Cs3LaSb2O6 (space group P-3m1)
functional: r²SCAN+rVV10
r2SCAN phonon thermal conductivity in the a direction at room temperature from Boltzmann transport theory: 2.41 W/m·K
κ_ph(300 K) parallel to b from the Peierls–Boltzmann equation at the r²SCAN level: 2.41 W/m·K
lattice thermal conductivity along the c axis at room temperature (BTE, r2SCAN): 1.20 W/m·K
phonon mean free path at 50% cumulative lattice thermal conductivity at room temperature (BTE, r2SCAN): 34.4 nm
average lattice thermal conductivity κ_L at room temperature without isotope scattering (Boltzmann transport equation, r2SCAN): 2.01 W/m·K
four-phonon contribution to the total scattering rate of heat-carrying phonons at room temperature (BTE, r2SCAN): 10.3 %

Ge2Te3 (space group C2/m), temperature: 300
functional: HSE06+D3
phonon thermal conductivity along c at room temperature from Boltzmann transport calculations with the HSE06 hybrid functional: 0.56 W/m·K

HgBeS2 (space group I-42d)
functional: strained cells' levels (r²SCAN, without spin-orbit coupling)
deformation potential constant E_1 for electrons: 4.3 eV

SmPdIn (space group P-62m)
functional: r²SCAN
remark: 4f moments left out
net spin moment: 0.00 μB/atom

stannite-type Cu2MgSnSe4
functional: HSE06
computed lowest direct bandgap: 0.98 eV

inverse perovskite Nd3InN
functional: r²SCAN
shear modulus: 57 GPa
Young's modulus of elasticity: 138 GPa

SrSCl (space group Immm)
functional: r²SCAN+U
relative weight of four-phonon processes in the scattering of heat-conducting phonons at room temperature (r2SCAN+U Boltzmann transport): 12.6 %

ZrWO4 (space group I41/amd)
functional: r²SCAN+U
net spin moment: 0.33 μB/atom

(103) HfPdCu surface (space group I4mm)
functional: r²SCAN
E_surf: 2.16 J m⁻²

Y4ZnS2 (space group Cmcm)
functional: r²SCAN
electrical resistivity due to phonon scattering at room temperature in the direction of highest conductivity, calculated with r²SCAN: 61.43 μΩ cm
resistivity anisotropy ρ_max/ρ_min (r2SCAN): 2.80
phonon-limited resistivity at 77 K from the Ziman formula (r2SCAN): 17.75 μΩ cm
temperature coefficient of the phonon-limited resistivity at room temperature in r2SCAN: 0.356 % per K
electron transport lifetime τ_tr at room temperature (Drude model, r2SCAN): 8.0 fs
intraband plasma energy at the r2SCAN level: 2.48 eV

Ti2InN MAX phase
functional: isotropic Eliashberg theory in r²SCAN
r2SCAN-based isotropic Migdal–Eliashberg critical temperature corrected for spin-orbit interaction where applicable: 1.0 K

(10-11) Hf9Mo4Co surface (space group P63/mmc), no spin
functional: r²SCAN
E_vac − E_F: 3.84 eV

NaLuTi2O6 (space group Pmn21)
functional: r²SCAN
shear modulus: 88 GPa
Young's modulus of elasticity: 227 GPa

MnFe2Sn3 (space group Cmmm)
functional: r²SCAN
maximum local moment m_max: 3.27 Bohr magnetons
magnetisation μ_0M: 0.79 T
absolute spin polarisation at the Fermi level: 14 %
E(lowest non-FM order) − E(FM): 9 meV per magnetic atom

Ca2TiO4 (space group Pbca)
functional: HSE06
computed band gap E_g: 3.99 eV

LiSi2N3 (space group Cmc21)
functional: Boltzmann equation in the hybrid HSE06
max-to-min anisotropy ratio of the phonon thermal conductivity at room temperature from HSE06 BTE calculations: 1.37
lowest directional lattice thermal conductivity at room temperature from the Boltzmann transport equation with HSE06: 50.15 W/m·K
mean fractional phonon linewidth ⟨Γ/ω⟩ at room temperature from HSE06: 0.4 %
HSE06-BTE ⟨κ_l⟩ at room temperature: 61.63 W/m·K

Tl3VSe4 (space group I-43m)
functional: phonons at Γ and the response to a field (r²SCAN+rVV10)
relative permittivity ε_r (static, AMSET input): 20.6
effective energy of the polar optical phonons: 13 meV

Sc3TiN4 (space group Cmmm)
functional: r²SCAN
mass density: 4.59 g/cc
energy relative to competing phases: 3 meV per atom
E_coh per atom: 6.61 eV atom⁻¹
N(E_F): 0.18 per eV per atom

Al2Se3 (space group I41md)
functional: r²SCAN+rVV10
net spin moment: 0.00 μB/atom

BaMnO2I (space group Cmcm)
functional: r²SCAN+U
maximum local moment m_max: 3.24 Bohr magnetons
magnetisation μ_0M: 0.00 T
E(lowest non-FM order) − E(FM): -39 meV per magnetic atom

MgZnPtO4 (space group Imma), temperature: 300, mass of: Pt, mass: 24.3
functional: Boltzmann equation in r²SCAN, with Pt's mass set to 24.3
Tr(κ_ph)/3 at room temperature from the phonon Boltzmann equation at the r2SCAN level, with one atomic species assigned a different mass: 23.26 W/m·K
r2SCAN Boltzmann-transport lattice thermal conductivity κ_l along the best-conducting direction at room temperature after mass substitution on one element: 27.53 W/m·K
lowest directional κ_L at room temperature (r2SCAN, phonon BTE, mass of one element altered): 20.20 W/m·K
lattice thermal conductivity anisotropy κ_max/κ_min at room temperature with one element's mass changed (BTE, r2SCAN): 1.36
r2SCAN BTE isotope-pure κ_ph at room temperature, averaged over directions, with one element assigned a different mass: 23.86 W/m·K
r²SCAN BTE mode-averaged phonon linewidth normalized by frequency at room temperature with mass substitution on one element: 0.90 %

(10-12) Nb4SiC3 MAX phase surface
functional: r²SCAN+rVV10
E_vac − E_F: 3.68 eV

HfZr2C2 (space group C2/m)
functional: anisotropic Eliashberg theory in r²SCAN
T_c (anisotropic Eliashberg, r2SCAN): 0.0 K

ordered Cd0.2Zn0.8O (space group I-4m2)
functional: Boltzmann equation in r²SCAN
coherence fraction κ_C/(κ_P + κ_C) at room temperature from r2SCAN BTE calculations: 1.49 %
max-to-min anisotropy ratio of the phonon thermal conductivity at room temperature from r²SCAN BTE calculations: 2.23
lattice thermal conductivity along the least conductive direction at room temperature (BTE, r2SCAN): 8.51 W/m·K
mean phonon Γ/ω at room temperature (r2SCAN BTE): 0.95 %
average lattice thermal conductivity at room temperature (r2SCAN): 15.49 W/m·K